Relaxed structures from a DFT study of these cases:
- tricarbonyl(2,3-dimethylbutadiene)ruthenium adsorbed on hydroxylated rutile SnO2(110), with 4.7 terminal OH and 4.7 bridging OH per nm²
- the reaction O-H* + Ru(dmbd)(CO)3 → O-Ru(CO)3(dmbd·H)* (Ru(dmbd)(CO)3 = tricarbonyl(2,3-dimethylbutadiene)ruthenium) on hydroxylated rutile SnO2(110), with 4.7 terminal OH and 4.7 bridging OH per nm²
- the reaction Ru(dmbd)(CO)3 → Ru(dmbd)(CO)2* + CO (Ru(dmbd)(CO)3 = tricarbonyl(2,3-dimethylbutadiene)ruthenium) on hydroxylated rutile SnO2(110), with 4.7 terminal OH and 4.7 bridging OH per nm²

They can include metastable forms and reference structures, such as a clean host or a free molecule. Learned potentials proposed many of the starting structures, and made any amorphous part.

A slab (C8H34O110RuSn48), relaxed in r2SCAN+rVV10 with the first 90 atoms held:
201
Lattice="11.7086 0 0 4.0184 10.9974 0 0 0 37.5" pbc="T T F"
H 0.828 0.143 6.003
H 3.453 1.976 6.006
H 6.062 3.806 6
H 8.692 5.643 6.003
H 11.317 7.475 6.007
H 13.927 9.304 6.001
O 2.922 1.295 6.444
O 5.537 3.125 6.444
O 8.164 4.962 6.444
O 10.786 6.794 6.445
O 13.402 8.622 6.445
O 4.319 10.459 6.444
H 6.565 1.755 6.693
H 9.187 3.588 6.692
H 11.807 5.422 6.694
H 2.718 7.256 6.695
H 5.341 9.089 6.694
H 7.963 10.921 6.693
O 7.095 1.01 7.107
O 9.716 2.843 7.107
O 12.337 4.676 7.109
O 3.249 6.51 7.108
O 5.871 8.343 7.108
O 8.492 10.176 7.108
O 9.669 0.12 8.24
O 12.29 1.953 8.241
O 3.202 3.786 8.242
O 5.824 5.619 8.24
O 8.445 7.452 8.241
O 11.066 9.284 8.242
Sn 2.659 1.777 8.392
Sn 5.279 3.61 8.392
Sn 7.901 5.443 8.391
Sn 10.522 7.275 8.392
Sn 13.143 9.109 8.392
Sn 4.056 10.942 8.392
Sn 8.5 1.793 8.465
Sn 11.122 3.626 8.466
Sn 2.034 5.459 8.466
Sn 4.655 7.292 8.465
Sn 7.277 9.125 8.466
Sn 9.898 10.958 8.466
O 4.719 1.633 8.638
O 7.339 3.466 8.635
O 9.961 5.299 8.638
O 12.582 7.132 8.639
O 3.494 8.965 8.635
O 6.116 10.798 8.637
O 7.262 0.776 9.745
O 9.883 2.609 9.745
O 12.504 4.442 9.746
O 3.417 6.274 9.745
O 6.038 8.107 9.745
O 8.659 9.94 9.746
O 11.658 0.071 10.449
O 2.571 1.904 10.45
O 5.192 3.738 10.449
O 7.813 5.571 10.449
O 10.434 7.403 10.45
O 13.055 9.236 10.45
Sn 1.314 0.911 11.747
O 5.114 1.058 11.712
Sn 3.936 2.744 11.747
O 7.735 2.891 11.712
Sn 6.556 4.577 11.747
O 10.356 4.724 11.713
Sn 9.178 6.41 11.747
O 12.977 6.557 11.713
Sn 11.799 8.243 11.747
O 3.89 8.39 11.713
Sn 14.42 10.076 11.748
O 6.511 10.223 11.714
Sn 7.173 0.905 11.802
Sn 9.794 2.737 11.802
Sn 12.415 4.57 11.802
Sn 3.328 6.403 11.802
Sn 5.949 8.236 11.802
Sn 8.57 10.069 11.803
O 9.226 0.759 11.857
O 11.847 2.592 11.857
O 2.76 4.425 11.858
O 5.381 6.258 11.858
O 8.002 8.091 11.858
O 10.623 9.924 11.857
O 2.657 1.782 13.054
O 5.278 3.615 13.054
O 7.899 5.448 13.054
O 10.52 7.281 13.055
O 13.141 9.114 13.055
O 4.054 10.947 13.054
O 7.122 0.97 13.849
O 9.745 2.807 13.847
O 12.365 4.639 13.846
O 3.282 6.475 13.847
O 5.902 8.307 13.851
O 8.521 10.137 13.853
O 3.175 3.83 15.048
O 5.798 5.665 15.049
O 8.419 7.497 15.048
Sn 11.697 0.018 15.105
O 9.645 0.163 15.055
Sn 2.608 1.85 15.098
O 12.263 1.995 15.05
Sn 5.229 3.684 15.094
Sn 7.852 5.518 15.098
Sn 13.708 5.512 15.147
Sn 10.472 7.35 15.1
Sn 13.092 9.183 15.1
O 11.036 9.328 15.055
Sn 5.84 0.011 15.165
O 4.665 1.697 15.183
Sn 8.465 1.844 15.152
O 7.289 3.532 15.186
Sn 11.088 3.678 15.155
O 9.91 5.364 15.187
O 12.529 7.197 15.186
Sn 4.626 7.347 15.158
O 3.443 9.03 15.193
Sn 7.243 9.176 15.16
O 6.064 10.861 15.196
O 7.211 0.849 16.448
O 9.834 2.681 16.448
O 12.453 4.525 16.449
O 3.356 6.362 16.444
O 5.983 8.199 16.467
O 8.588 10.021 16.473
O 5.147 3.799 17.143
O 11.628 0.127 17.172
O 2.528 1.955 17.154
O 7.77 5.649 17.151
O 10.386 7.473 17.158
O 13.013 9.296 17.158
O 5.065 1.117 18.245
O 7.692 2.95 18.249
O 10.31 4.782 18.266
O 12.933 6.622 18.282
O 3.847 8.455 18.303
Sn 1.288 0.967 18.448
Sn 3.912 2.792 18.424
Sn 6.531 4.615 18.418
Sn 9.151 6.454 18.436
Sn 11.765 8.29 18.439
Sn 14.385 10.121 18.437
O 6.447 10.264 18.401
Sn 7.122 0.976 18.505
Sn 9.751 2.801 18.504
Sn 12.368 4.642 18.509
Sn 3.28 6.466 18.493
Sn 5.905 8.286 18.534
Sn 8.527 10.141 18.541
O 9.194 0.796 18.638
O 11.828 2.641 18.642
O 2.737 4.463 18.639
O 5.351 6.275 18.598
O 7.982 8.131 18.693
O 10.605 9.961 18.651
O 11.695 0.025 19.791
O 2.694 1.769 19.782
O 5.316 3.578 19.784
O 7.942 5.387 19.78
O 10.552 7.237 19.8
O 13.165 9.083 19.798
H 3.23 1.052 20.23
H 5.848 2.828 20.195
H 8.472 4.634 20.188
H 11.084 6.493 20.214
H 13.682 8.362 20.245
O 6.855 1.466 20.449
O 9.477 3.28 20.452
O 12.123 5.125 20.458
O 3.087 6.92 20.461
O 5.585 8.323 20.539
H 4.406 10.528 20.541
O 8.375 10.704 20.473
H 4.836 7.711 20.673
H 6.284 0.802 20.866
H 8.95 2.595 20.889
H 11.627 4.432 20.916
H 2.592 6.23 20.925
H 7.914 10.075 21.052
H 7.056 6.262 21.736
H 8.223 8.257 22.109
C 1.911 0.176 22.422
Ru 5.53 9.349 22.538
O 2.156 1.283 22.65
H 5.607 5.8 22.635
C 3.657 9.52 22.609
C 6.607 6.225 22.726
O 14.225 9.609 22.76
C 7.569 8.573 22.92
H 7.205 5.537 23.334
C 6.618 7.583 23.354
H 8.053 9.215 23.647
H 4.224 6.346 24.058
C 5.619 7.998 24.271
C 5.67 9.394 24.654
C 4.534 7.098 24.782
H 6.614 9.831 24.962
H 3.659 7.682 25.066
H 4.826 9.762 25.229
H 4.881 6.573 25.677

A slab (C8H34O110RuSn48), relaxed in r2SCAN+rVV10 with the first 90 atoms held:
201
Lattice="11.7086 0 0 4.0184 10.9974 0 0 0 37.5" pbc="T T F"
H 0.828 0.143 6.003
H 3.453 1.976 6.006
H 6.062 3.806 6
H 8.692 5.643 6.003
H 11.317 7.475 6.007
H 13.927 9.304 6.001
O 2.922 1.295 6.444
O 5.537 3.125 6.444
O 8.164 4.962 6.444
O 10.786 6.794 6.445
O 13.402 8.622 6.445
O 4.319 10.459 6.444
H 6.565 1.755 6.693
H 9.187 3.588 6.692
H 11.807 5.422 6.694
H 2.718 7.256 6.695
H 5.341 9.089 6.694
H 7.963 10.921 6.693
O 7.095 1.01 7.107
O 9.716 2.843 7.107
O 12.337 4.676 7.109
O 3.249 6.51 7.108
O 5.871 8.343 7.108
O 8.492 10.176 7.108
O 9.669 0.12 8.24
O 12.29 1.953 8.241
O 3.202 3.786 8.242
O 5.824 5.618 8.24
O 8.445 7.452 8.241
O 11.066 9.284 8.242
Sn 2.659 1.777 8.392
Sn 5.279 3.61 8.392
Sn 7.901 5.443 8.391
Sn 10.522 7.275 8.392
Sn 13.143 9.109 8.392
Sn 4.056 10.942 8.392
Sn 8.5 1.793 8.464
Sn 11.122 3.626 8.466
Sn 2.034 5.459 8.466
Sn 4.655 7.292 8.465
Sn 7.277 9.125 8.466
Sn 9.898 10.958 8.466
O 4.719 1.633 8.638
O 7.339 3.466 8.635
O 9.961 5.299 8.638
O 12.582 7.132 8.639
O 3.494 8.965 8.635
O 6.116 10.798 8.637
O 7.262 0.776 9.745
O 9.883 2.609 9.745
O 12.504 4.442 9.746
O 3.417 6.274 9.746
O 6.038 8.107 9.745
O 8.659 9.94 9.746
O 11.658 0.071 10.449
O 5.192 3.738 10.449
O 7.813 5.57 10.449
O 2.571 1.904 10.45
O 10.434 7.403 10.45
O 13.056 9.236 10.45
Sn 1.314 0.911 11.747
O 5.114 1.058 11.712
Sn 3.936 2.744 11.747
O 7.735 2.891 11.712
Sn 6.556 4.577 11.747
O 10.356 4.724 11.713
Sn 9.178 6.41 11.747
O 12.977 6.557 11.713
Sn 11.799 8.243 11.747
O 3.89 8.39 11.713
Sn 14.42 10.076 11.748
O 6.511 10.223 11.714
Sn 7.173 0.904 11.802
Sn 9.794 2.737 11.802
Sn 12.415 4.57 11.802
Sn 3.328 6.403 11.802
Sn 5.949 8.236 11.802
Sn 8.57 10.069 11.802
O 9.226 0.759 11.857
O 11.847 2.592 11.857
O 2.76 4.425 11.858
O 5.381 6.258 11.858
O 8.002 8.091 11.858
O 10.623 9.924 11.857
O 2.657 1.782 13.054
O 5.278 3.615 13.054
O 7.899 5.448 13.054
O 10.52 7.28 13.054
O 13.141 9.114 13.054
O 4.054 10.947 13.054
O 7.122 0.97 13.849
O 9.746 2.807 13.847
O 12.365 4.639 13.846
O 3.282 6.475 13.847
O 5.902 8.307 13.851
O 8.521 10.137 13.853
O 3.175 3.83 15.048
O 5.798 5.665 15.049
O 8.419 7.496 15.048
Sn 11.697 0.018 15.104
O 9.645 0.163 15.054
Sn 2.608 1.85 15.098
O 12.263 1.995 15.05
Sn 5.229 3.684 15.094
Sn 7.852 5.518 15.097
Sn 13.708 5.512 15.146
Sn 10.472 7.35 15.099
Sn 13.092 9.183 15.1
O 11.036 9.328 15.054
Sn 5.84 0.011 15.165
O 4.666 1.697 15.183
Sn 8.465 1.844 15.152
O 7.289 3.532 15.186
Sn 11.088 3.678 15.155
O 9.91 5.364 15.187
O 12.529 7.197 15.186
Sn 4.626 7.347 15.157
O 3.444 9.03 15.192
Sn 7.243 9.176 15.159
O 6.064 10.861 15.196
O 7.211 0.849 16.449
O 9.834 2.681 16.448
O 12.453 4.525 16.449
O 3.356 6.361 16.444
O 5.983 8.199 16.467
O 8.588 10.021 16.472
O 5.147 3.799 17.143
O 11.628 0.127 17.171
O 2.528 1.955 17.154
O 7.769 5.649 17.151
O 10.386 7.473 17.158
O 13.013 9.296 17.158
O 5.065 1.117 18.246
O 7.692 2.95 18.251
O 10.309 4.782 18.265
O 12.933 6.622 18.281
O 3.846 8.455 18.301
Sn 1.288 0.966 18.448
Sn 3.912 2.792 18.425
Sn 6.531 4.615 18.418
Sn 9.151 6.454 18.435
Sn 11.766 8.289 18.438
Sn 14.385 10.121 18.437
O 6.447 10.264 18.401
Sn 7.122 0.976 18.506
Sn 9.751 2.801 18.504
Sn 12.368 4.642 18.508
Sn 3.28 6.465 18.492
Sn 5.905 8.287 18.532
Sn 8.527 10.14 18.54
O 9.194 0.796 18.639
O 11.828 2.641 18.642
O 2.737 4.463 18.64
O 5.351 6.275 18.599
O 10.605 9.961 18.649
O 7.981 8.13 18.692
O 11.696 0.024 19.792
O 2.693 1.769 19.783
O 5.316 3.578 19.784
O 7.942 5.389 19.78
O 10.552 7.237 19.799
O 13.165 9.083 19.798
H 3.227 1.054 20.234
H 5.848 2.828 20.196
H 8.472 4.636 20.189
H 11.085 6.492 20.212
H 13.682 8.362 20.245
O 6.853 1.465 20.449
O 9.481 3.281 20.452
O 12.119 5.124 20.457
O 3.085 6.921 20.461
O 5.575 8.333 20.536
H 4.41 10.521 20.536
O 8.38 10.697 20.473
H 4.827 7.72 20.671
H 6.281 0.801 20.865
H 8.959 2.596 20.893
H 11.617 4.434 20.912
H 2.592 6.229 20.924
H 7.924 10.064 21.052
H 6.995 6.225 21.721
H 8.195 8.193 22.104
C 1.966 0.161 22.435
Ru 5.533 9.346 22.542
H 5.516 5.805 22.592
C 3.665 9.567 22.616
O 2.246 1.259 22.666
C 6.528 6.194 22.704
O 14.236 9.681 22.768
C 7.551 8.516 22.92
H 7.092 5.48 23.314
C 6.574 7.546 23.344
H 8.051 9.137 23.654
H 4.149 6.364 24.03
C 5.585 7.978 24.264
C 5.669 9.369 24.659
C 4.476 7.1 24.762
H 6.624 9.78 24.972
H 3.616 7.703 25.053
H 4.834 9.753 25.236
H 4.809 6.556 25.652

A slab (C9H34O111RuSn48), relaxed in r2SCAN+rVV10 with the first 90 atoms held:
203
Lattice="11.7086 0 0 4.0184 10.9974 0 0 0 37.5" pbc="T T F"
H 0.828 0.143 6.003
H 3.453 1.976 6.006
H 6.062 3.806 6
H 8.692 5.643 6.003
H 11.317 7.475 6.007
H 13.927 9.304 6.001
O 2.922 1.295 6.444
O 5.537 3.125 6.444
O 8.164 4.962 6.444
O 10.786 6.794 6.445
O 13.402 8.622 6.445
O 4.319 10.459 6.444
H 6.565 1.755 6.693
H 9.187 3.588 6.692
H 11.807 5.422 6.694
H 2.718 7.256 6.695
H 5.341 9.089 6.694
H 7.963 10.921 6.693
O 7.095 1.01 7.107
O 9.716 2.843 7.107
O 12.337 4.676 7.109
O 3.249 6.51 7.108
O 5.871 8.343 7.108
O 8.492 10.176 7.108
O 9.669 0.12 8.24
O 12.29 1.953 8.241
O 3.202 3.786 8.242
O 5.824 5.618 8.24
O 8.445 7.452 8.241
O 11.066 9.284 8.242
Sn 2.659 1.777 8.392
Sn 5.279 3.61 8.392
Sn 7.901 5.443 8.391
Sn 10.522 7.275 8.392
Sn 13.143 9.109 8.392
Sn 4.056 10.942 8.392
Sn 8.5 1.793 8.464
Sn 11.122 3.626 8.466
Sn 2.034 5.459 8.466
Sn 4.655 7.292 8.465
Sn 7.277 9.125 8.466
Sn 9.898 10.958 8.466
O 4.719 1.633 8.638
O 7.339 3.466 8.635
O 9.961 5.299 8.638
O 12.582 7.132 8.638
O 3.494 8.965 8.635
O 6.116 10.798 8.637
O 7.262 0.776 9.745
O 9.883 2.609 9.745
O 12.504 4.442 9.746
O 3.417 6.274 9.746
O 6.038 8.107 9.745
O 8.659 9.94 9.746
O 11.658 0.071 10.449
O 5.192 3.738 10.449
O 7.813 5.57 10.449
O 2.571 1.904 10.45
O 10.434 7.403 10.45
O 13.056 9.236 10.45
Sn 1.314 0.911 11.747
O 5.114 1.058 11.712
Sn 3.936 2.744 11.747
O 7.735 2.891 11.712
Sn 6.556 4.577 11.747
O 10.356 4.724 11.713
Sn 9.178 6.41 11.747
O 12.977 6.557 11.713
Sn 11.799 8.243 11.747
O 3.89 8.39 11.713
Sn 14.42 10.076 11.748
O 6.511 10.223 11.714
Sn 7.173 0.904 11.802
Sn 9.794 2.737 11.802
Sn 12.415 4.57 11.802
Sn 3.328 6.403 11.802
Sn 5.949 8.236 11.802
Sn 8.57 10.069 11.802
O 9.226 0.759 11.857
O 11.847 2.592 11.857
O 2.76 4.425 11.858
O 5.381 6.258 11.858
O 8.002 8.091 11.858
O 10.623 9.924 11.857
O 2.657 1.782 13.054
O 5.278 3.615 13.054
O 7.899 5.448 13.054
O 10.52 7.28 13.054
O 13.141 9.114 13.054
O 4.054 10.947 13.054
O 7.117 0.972 13.851
O 9.75 2.814 13.852
O 12.37 4.642 13.861
O 3.281 6.472 13.864
O 5.902 8.304 13.864
O 8.517 10.135 13.86
Sn 5.839 0.009 15.149
Sn 11.698 0.017 15.094
O 9.642 0.165 15.074
Sn 2.609 1.849 15.098
Sn 8.467 1.846 15.124
O 12.263 1.999 15.08
Sn 5.228 3.683 15.096
O 3.174 3.828 15.085
Sn 7.852 5.516 15.095
O 5.798 5.661 15.092
Sn 10.474 7.348 15.097
O 8.421 7.496 15.089
Sn 13.093 9.181 15.095
O 11.038 9.329 15.079
O 4.667 1.697 15.223
O 7.287 3.529 15.224
Sn 11.093 3.682 15.154
O 9.911 5.363 15.223
Sn 13.709 5.511 15.162
O 12.53 7.196 15.228
Sn 4.622 7.345 15.168
O 3.442 9.029 15.223
Sn 7.243 9.177 15.168
O 6.066 10.864 15.225
O 7.208 0.87 16.457
O 9.81 2.694 16.46
O 12.44 4.526 16.496
O 3.356 6.342 16.487
O 5.989 8.19 16.486
O 8.611 10.033 16.491
O 11.614 0.148 17.171
O 2.525 1.975 17.188
O 5.146 3.79 17.186
O 7.783 5.619 17.182
O 10.396 7.46 17.187
O 13.001 9.304 17.176
O 3.841 8.44 18.29
O 6.485 10.29 18.349
O 5.097 1.139 18.388
O 7.691 2.947 18.434
Sn 6.514 4.638 18.435
O 10.286 4.768 18.387
O 12.927 6.602 18.395
Sn 11.771 8.283 18.449
Sn 14.405 10.109 18.424
Sn 1.287 0.949 18.453
Sn 7.143 0.958 18.476
Sn 3.889 2.8 18.456
Sn 9.752 2.779 18.482
Sn 12.354 4.621 18.545
Sn 3.286 6.47 18.53
Sn 9.139 6.471 18.452
Sn 5.907 8.308 18.535
Sn 8.537 10.14 18.542
O 9.2 0.79 18.714
O 11.805 2.608 18.709
O 5.361 6.296 18.688
O 7.983 8.14 18.723
O 10.62 9.97 18.726
O 2.72 4.466 18.781
O 2.681 1.751 19.846
O 7.902 5.435 19.845
O 10.537 7.258 19.849
O 13.178 9.072 19.814
O 4.1 10.882 19.818
O 5.282 3.613 19.85
H 5.798 2.865 20.225
H 8.428 4.695 20.221
H 4.636 10.12 20.21
H 3.214 1.015 20.254
H 11.036 6.523 20.282
H 13.682 8.352 20.274
O 11.884 4.878 20.54
O 3.152 6.99 20.513
O 5.588 8.755 20.497
O 8.37 10.64 20.525
O 6.889 1.369 20.57
O 9.448 3.139 20.57
H 4.956 8.093 20.825
H 6.202 0.753 20.888
H 10.27 3.569 20.878
H 7.889 9.947 20.999
H 8.857 0.015 21.057
H 12.66 4.806 21.105
H 3.022 6.226 21.082
H 10.362 0.925 21.498
H 11.394 9.77 21.737
C 9.483 0.393 21.857
Ru 8.18 2.238 22.091
C 7.059 3.857 22.253
C 11.76 9.127 22.526
O 6.463 4.705 22.73
H 11.148 8.266 22.761
C 13.754 10.502 22.915
C 12.914 9.365 23.2
C 7.178 1.379 23.404
C 9.355 2.851 23.391
H 11.464 0.643 23.473
H 4.003 9.893 23.501
C 14.996 10.697 23.717
H 14.351 8.011 24.073
O 6.575 0.873 24.232
O 10.081 3.221 24.195
H 12.662 7.568 24.345
C 13.352 8.406 24.275
H 14.812 10.659 24.794
H 13.395 8.89 25.254
